NbWSSe3 in P3m1 / DFT (LDA) / near-Fermi-level density of states (DOS, window half-width ≈ 0.2 eV) 0.489 states/eV per atom
wurtzite GaSb in P6₃mc, #186 / DFT-PBE / lowest Γ-point phonon frequency excluding acoustic modes (imaginary reported as negative) 38.26 cm-1
ZnSnO2 in Imma, at 4 GPa / DFT (r2SCAN) / V/N 15.3 Å3/atom
BaPbHf₂O₆ in P4/mmm, #123, -2.4% biaxial (001) strain at constant perpendicular cell length / HSE06@PBE / theoretical Eg (direct) 4.838 eV